Mn2CoPd(110) surface [P4/mmm], 6.2 Å film / GGA-PBEsol / mean nearest-neighbour distance: 2.463 Å / height difference between the highest and lowest nuclei in the film: 4.166 Å / shortest interatomic distance d_min: 2.326 Å